Q: What does r2SCAN+U give for orthorhombic perovskite CoF₃Na?
A: The electron effective mass mn* (density of states) is 47 mₑ, the Nc at 300 K is 8.2e+21 cm^-3, the energy separation to the next conduction band of the same spin is 0.00 eV, the hole effective mass mp* is 5.6 mₑ, the mh* (DOS) is 6.5 mₑ and the effective DOS Nv (T = 300 K) is 4.1e+20 cm^-3.

Task: estimate the r2SCAN+U+rVV10 result for Br₄Rb₂V (space group I4/mmm, no. 139).
Answer: electron effective mass mn* (density of states) 3.6 mₑ, Nc at 300 K 1.7e+20 cm^-3, energy separation to the next conduction band of the same spin 0.20 eV, hole effective mass mp* 7.4 mₑ, mh* (DOS) 8.5 mₑ and effective DOS Nv (T = 300 K) 6.2e+20 cm^-3

Task: estimate the r2SCAN+rVV10 result for KTlSe3 (space group Cmc21).
Answer: electron effective mass mn* (density of states) 0.53 mₑ, Nc at 300 K 9.6e+18 cm^-3, energy of the next conduction band above the lowest one 0.94 eV, hole effective mass mp* 0.80 mₑ, mh* (DOS) 2.7 mₑ and effective DOS Nv (T = 300 K) 1.1e+20 cm^-3

Q: What does r2SCAN+rVV10 give for C₅H₁₆N₂O₁₁S₂U (space group P1̄, no. 2)?
A: The electron effective mass mn* (density of states) is 40 mₑ, the Nc at 300 K is 6.4e+21 cm^-3, the energy of the next conduction band above the lowest one is 0.01 eV, the hole effective mass mp* is 26 mₑ, the mh* (DOS) is 14 mₑ and the effective DOS Nv (T = 300 K) is 1.3e+21 cm^-3.